[RPBE] O₄RhSr₂ (I4/mmm): N(E) within ~0.2 eV of E_F = 0.475 states/eV per atom, spin polarization near the Fermi level = -33.23 %, largest on-site spin moment = 0.553 μB
[GGA-PBE] VNbS2Se2 (P3m1): N(E) within ~0.2 eV of E_F = 0.606 states/eV per atom, spin polarization near the Fermi level = -16.57 %, largest on-site spin moment = 0.908 μB
[GGA-PBE] AsFe₂I, sheet, uniaxial ΔL/L_0 = -0.5% along the in-plane direction orthogonal to a shortest lattice vector: N(E) within ~0.2 eV of E_F = 0.597 states/eV per atom, spin polarization near the Fermi level = -7.71 %, largest on-site spin moment = 2.495 μB, strain energy per atom = 0.125 meV atom⁻¹, uniaxial stress as force per unit width (positive for tension) = -0.176 N/m
[GGA-PBEsol] FeMn₂Ni₃ (Pmmm) (remark: doubtful): N(E) within ~0.2 eV of E_F = 1.001 states/eV per atom
[optB88-vdW] Co2AgCu (P-6m2), on the lattice of Co2AgAl: N(E) within ~0.2 eV of E_F = 1.147 states/eV per atom, Fermi-surface average of v_F = 2.751 10⁵ m/s, spin polarization near the Fermi level = -72.70 %, largest on-site spin moment = 1.636 μB
[r²SCAN] STi (P6̄m2), ε_[0001] = +2%, uniaxial (remark: doubtful): N(E) within ~0.2 eV of E_F = 0.155 states/eV per atom
[AM05] HfN₃TiZr (P3m1), ε_[112̄0] = +0.8%, uniaxial: N(E) within ~0.2 eV of E_F = 0.337 states/eV per atom
[GGA-PBEsol] Fe₅Mn (P2/m), under biaxial strain of -0.5% in the (010) plane: N(E) within ~0.2 eV of E_F = 1.038 states/eV per atom, spin polarization near the Fermi level = 44.12 %, largest on-site spin moment = 2.179 μB, strain energy per atom = 0.744 meV atom⁻¹, mean in-plane stress σ_∥ (positive = tensile) = -2.266 GPa
[SCAN] N₄TiY₃ (Pm3̄m): N(E) within ~0.2 eV of E_F = 0.214 states/eV per atom
[GGA-PBEsol] Mo₅NbW (Fmm2): N(E) within ~0.2 eV of E_F = 0.523 states/eV per atom
[GGA-PBE] PdPtTe2 (P-3m1): N(E) within ~0.2 eV of E_F = 0.533 states/eV per atom
[GGA-PBE] InGa2Sb2As (P3m1), +1% biaxial strain in the (11-20) plane: N(E) within ~0.2 eV of E_F = 0.071 states/eV per atom